Simulation summary

Compound	Symmetry	System	Theory	Electron work function [eV]
CoFe5 (110) surface	Cmmm	-	r2SCAN	4.21
AlCo6Mn5 (110) surface	Cmmm	-	r2SCAN	4.17
1T-HfTe2	P-3m1	(0001) surface	rev-vdW-DF2	4.96
OsRuZr2 (211) surface	Fm-3m	-	r2SCAN	3.38
In9Cu11 (101) surface	P2/m	-	r2SCAN	4.37
TiHfN (0001) surface	P-3m1	-	r2SCAN	4.60
Mo4W3Nb2 (114) surface	I4/mmm	-	r2SCAN	4.00
Y3GaO	Cmcm	(110) surface	r2SCAN+rVV10	2.92
NbPt	Pmma	(111) surface	r2SCAN	4.44
NiVSi (112) surface	Pnma	-	r2SCAN	4.73
Zr5CSb3 (21-30) surface	P63/mcm	-	r2SCAN	4.12
CsCl-type MgPd	Pm-3m	(221) surface	r2SCAN	3.96
full-Heusler Ga2IrLi (331) surface	-	-	r2SCAN	4.06
Ir3Mn (10-10) surface	P63/mmc	-	r2SCAN	4.91
IrCa3 (031) surface	Pnma	-	r2SCAN	2.96
CuMg2Gd (023) surface	Cmcm	-	r2SCAN	3.43
Mo5W7 (010) surface	Cmmm	-	r2SCAN	2.97
LaPdIn4	Cmcm	(150) surface	r2SCAN	3.87
Pd4Ge (221) surface	P-1	-	r2SCAN	4.94
Zr2Sc3N5 (010) surface	Immm	-	r2SCAN	2.02
AlNb3 (110) surface	Cmcm	-	r2SCAN	4.12
GaPt2Ca2 (11-1) surface	C2/c	-	LDA	3.42
Hf3O	R-3c	(10-11) surface	r2SCAN+rVV10	3.33
Sc4O	Cmce	(010) surface	r2SCAN	3.49